DFT results

| Compound | Symmetry | Method | Result |
|---|---|---|---|
| hexagonal NbRh3 | P63/mmc | r2SCAN meta-GGA | elastic constant (C11) 468 GPa; elastic constant (C12) 175 GPa; elastic constant (C13) 165 GPa; elastic constant (C33) 520 GPa; elastic constant (C44) 119 GPa |
| cubic Ta2WFe | Fm-3m | r2SCAN meta-GGA | largest spin moment within a sphere 1.66 μB |
| tetragonal YRh5In4 | P4/mmm | r2SCAN meta-GGA | resistivity times mean free path along worst axis 32.1 ×10⁻¹⁶ Ω m² |
| tetragonal Ba2TeSe2 | I4/mmm | r2SCAN+rVV10 | hole mass (in the ab plane) 0.52 m_e; hole mass (along c) 2.1 m_e |